Simulation summary

S on the O site in baddeleyite-type HfO₂ (on the O site with 3 Hf neighbours at a mean 2.08 Å, net spin 0 μB at charge +2 and 1 μB at charge +1) was studied in DD-r²SCAN + one-dimensional multiphonon theory with HSE06 coupling (remark: it has rearranged away from the named sites; a lower electronic state was found; one charge is never the lowest (negative U); the host also self-traps holes; such values missed their lab check badly, and real capture can be far faster), where its direct MPE hole capture cross section at 300 K (initial charge +1) equals 4.9e-18 cm².